DFT results

When Ca6VS4O4 [I4/mmm] is calculated with SCAN+rVV10, the total magnetic moment per atom is 0.1 μB per atom.